Calculated properties

FrIBrCl [R3m], Te substituting for I, 1 in 8 | r2SCAN | calculated maximum bandgap in the neighbourhood of the Fermi energy 1.349 eV | calculated HOMO-LUMO energy gap ΔE_HL 0.000 eV
ordered GaP0.5Sb0.5 [P3m1], (11-20) slab, 10.2 Å film | SCAN+rVV10 | valence band maximum below the vacuum level 4.93 eV
barium yttrium oxide (BaY2O4) [Fd-3m] | mBJ | electron effective mass m* 0.87 mₑ
TaMoC2 [P-6], neutral Mo vacancy (3-fold site), 36-atom cell, from the pure elements | SCAN (remark: doubtful: it includes the strain energy of another functional's geometry) | E_form 3.74 eV
SrCa3Sn4O12 [Pm] | LDA | calculated maximum bandgap in the neighbourhood of the Fermi energy 2.288 eV | calculated HOMO-LUMO energy gap ΔE_HL 2.288 eV
Sr4MnRe3Si4 [I-42m] | HISS (remark: not the ground state) | electronic DOS in a window of about ±0.4 eV centered on the Fermi energy 0.313 states/eV per atom | spin polarisation near the Fermi level 34.42 % | largest on-site spin moment 4.170 Bohr magnetons
Fe2Co2Ge, (0001) thin film, about 12 Å thick (on the ordered crystal's own axes) | PBEsol | lattice parameter along the a axis 3.953 angstrom | nearest-neighbor distance averaged over all atoms 2.368 angstrom | out-of-plane distance between the outermost atoms 11.18 angstrom
BaCuGa2 [Cmcm] | PBEsol | electronic DOS in a window of about ±0.2 eV centered on the Fermi energy 0.487 states/eV per atom | G_VRH 27.97 GPa | VRH-averaged elastic modulus E 71.36 GPa | Voigt-Reuss-Hill Poisson ratio ν_VRH 0.276 | longitudinal wave velocity of the polycrystalline aggregate 3.753 km s⁻¹ | polycrystalline shear wave velocity 2.088 km s⁻¹